With VASP (PBEsol, Makov-Payne), we obtain for Sn-doped Al20Ga28N48 under +1% strain a (+/−) depth of -0.472 eV, a correlation energy U of 1.02 eV and an optical ionisation energy of 0.751 eV.